DFT results

Calculations on the gas-phase dissociative ionization e⁻ + Zr(NH2)2 → Zr(NH2) + NH2⁺ + 2 e⁻ with PBE0-D3(BJ)//ωB97X-D3(BJ) (remark: not checked against measurements; a ground state's spin is unsure) yield a thermochemical threshold energy at 0 K of 15.42 eV. With PBE0-D3(BJ)//ωB97X-D3(BJ), we obtain for the reaction SiHF2I(g) + e⁻ → SiHFI⁺(g) + F(g) + 2e⁻ (remark: not checked against measurements) a thermochemical threshold energy at 0 K of 14.22 eV. With ωB97M-V//ωB97X-D3(BJ), we obtain for the gas-phase dissociative electron attachment e⁻ + GaMe2(NH2) → GaMe2 + NH2⁻ (remark: not checked against measurements) a thermochemical threshold energy at 0 K of 3.31 eV. With r²SCAN-D4//ωB97X-D3(BJ), we obtain for the gas-phase ion-pair formation e⁻ + AsH2(OEt) → AsH2⁻ + OEt⁺ (rearranged) + e⁻ (remark: not checked against measurements) a thermochemical threshold energy at 0 K of 7.86 eV. Calculations on the reaction RuO2Br(g) + e⁻ → RuOBr⁺(g) + O(g) + 2e⁻ with PBE0-D3(BJ)//ωB97X-D3(BJ) (remark: not checked against measurements; a ground state's spin is unsure) yield a thermochemical threshold energy at 0 K of 13.87 eV. Calculations on the gas-phase dissociative electron attachment e⁻ + ScCl2(OiPr) → ScCl(OiPr) + Cl⁻ with r²SCAN-D4//ωB97X-D3(BJ) (remark: not checked against measurements) yield a thermochemical threshold energy at 0 K of 1.73 eV. Calculations on the SnH(C2H4)⁻ + H dissociation channel of electron attachment to an isolated SnH2(C2H4) molecule with CCSD(T)//ωB97X-D3(BJ) (remark: not checked against measurements) yield a thermochemical threshold energy at 0 K of 1.21 eV. Calculations on the reaction FeI(CO)2(g) + e⁻ → Fe(CO)2⁺(g) + I(g) + 2e⁻ with PBE0-D3(BJ)//ωB97X-D3(BJ) (remark: not checked against measurements) yield a thermochemical threshold energy at 0 K of 9.50 eV. With B2GP-PLYP-D3(BJ)//ωB97X-D3(BJ), we obtain for the gas-phase dissociative electron attachment e⁻ + ZrOCl2 → ZrOCl + Cl⁻ (remark: not checked against measurements) a thermochemical threshold energy at 0 K of 1.56 eV. Calculations on the gas-phase dissociative electron attachment e⁻ + MnCpF → MnCp + F⁻ with PBE0-D3(BJ)//ωB97X-D3(BJ) (remark: not checked against measurements) yield a thermochemical threshold energy at 0 K of 2.10 eV. With PBE0-D3(BJ)//ωB97X-D3(BJ), we obtain for the formation of the TeOF2⁺/O⁻ ion pair in electron collisions with free TeO2F2 molecules (remark: not checked against measurements) a thermochemical threshold energy at 0 K of 11.33 eV. With r²SCAN-D4//ωB97X-D3(BJ), we obtain for the gas-phase dissociative electron attachment e⁻ + ZnMe(OiPr) → ZnMe + OiPr⁻ (remark: not checked against measurements) a thermochemical threshold energy at 0 K of 1.98 eV. With r²SCAN-D4//ωB97X-D3(BJ), we obtain for the gas-phase dissociative ionization e⁻ + iPr-fmd → CH3CHNCHNCH(CH3)2 + CH3⁺ + 2 e⁻ (parent molecule: the neutral radical of the N,N'-diisopropylformamidinato ligand) (remark: not checked against measurements) a thermochemical threshold energy at 0 K of 11.27 eV. Calculations on the gas-phase DI process e⁻ + CHF2CF2CH2F → 2e⁻ + CH2FCF2⁺ + CHF2 (parent molecule: 1,1,2,2,3-pentafluoropropane) with ωB97M-V//ωB97X-D3(BJ) yield a thermochemical threshold energy at 0 K of 12.18 eV. Calculations on the gas-phase dissociative ionization e⁻ + GeH2(OMe)2 → GeH(OMe)2 + H⁺ + 2 e⁻ with r²SCAN-D4//ωB97X-D3(BJ) (remark: not checked against measurements) yield a thermochemical threshold energy at 0 K of 16.94 eV. With CCSD(T)//ωB97X-D3(BJ), we obtain for the gas-phase dissociative ionization e⁻ + ZrMeCl3 → ZrCl3 + CH3⁺ + 2 e⁻ (remark: not checked against measurements) a thermochemical threshold energy at 0 K of 12.80 eV. Calculations on the gas-phase DI process e⁻ + SiH3(OAc) → 2e⁻ + SiH3⁺ + OAc with CCSD(T)//ωB97X-D3(BJ) (remark: not checked against measurements) yield a thermochemical threshold energy at 0 K of 13.01 eV. With ωB97M-V//ωB97X-D3(BJ), we obtain for the gas-phase dissociative ionization e⁻ + AlCl2(NMe3) → AlCl(NMe3)⁺ + Cl + 2 e⁻ (remark: not checked against measurements) a thermochemical threshold energy at 0 K of 10.58 eV. Calculations on the gas-phase dissociative ionization e⁻ + ZnH(SMe) → ZnH⁺ + SMe + 2 e⁻ with ωB97M-V//ωB97X-D3(BJ) (remark: not checked against measurements) yield a thermochemical threshold energy at 0 K of 11.17 eV. With ωB97M-V//ωB97X-D3(BJ), we obtain for the electron-induced fragmentation of gas-phase CaS into S⁺, a neutral calcium atom and 2 outgoing electrons (remark: not checked against measurements) a thermochemical threshold energy at 0 K of 13.66 eV. With r²SCAN-D4//ωB97X-D3(BJ), we obtain for the ReO2⁻ + O dissociation channel of electron attachment to an isolated ReO3 molecule (remark: not checked against measurements) a thermochemical threshold energy at 0 K of 4.54 eV. Calculations on F⁺ fragment ion production via e⁻ + BF3(OH2) → BF2(OH2) + F⁺ + 2e⁻ in the gas phase with PBE0-D3(BJ)//ωB97X-D3(BJ) (remark: not checked against measurements) yield a thermochemical threshold energy at 0 K of 24.59 eV. Calculations on the formation of the NHBr⁺/H⁻ ion pair in electron collisions with free NH2Br molecules with ωB97M-V//ωB97X-D3(BJ) (remark: not checked against measurements; a ground state's spin is unsure) yield a thermochemical threshold energy at 0 K of 13.36 eV. With PBE0-D3(BJ)//ωB97X-D3(BJ), we obtain for the gas-phase ion-pair formation e⁻ + BH2(OtBu) → BH2⁻ + OtBu⁺ (rearranged) + e⁻ (remark: not checked against measurements; a ground state's spin is unsure) a thermochemical threshold energy at 0 K of 11.34 eV.